DFT results

compound	case	theory	remark	vacuum-referenced Hf 4f7/2 core-level binding energy calibrated against one experimental peak [eV]
hydroxylated monoclinic HfO₂(001) surface (7.6 bridging OH/nm²)	surface Hf atom (bonded to 7 O; 1.5 Å below the surface's top heavy atom; one of 4 alike)	r2SCAN ΔSCF on r2SCAN+rVV10 geometries	its lab check passed, but had no case like this; its calibration, in a metal, may not carry over; less sure for a transition metal in a compound	21.54